First-principles data

formula & symmetry & case & functional & result \\
\hline
Rb2CuPo2 & Ibam & +1.5% biaxial strain in the (001) plane & r2SCAN & maximum distance from Po to its first-shell neighbors 2.716 Å; out-of-plane strain normal to (001) -0.770 % \\
orthorhombic CsPo & No. 55 & - & HSE06 & maximum distance from Po to its first-shell neighbors 2.980 Å \\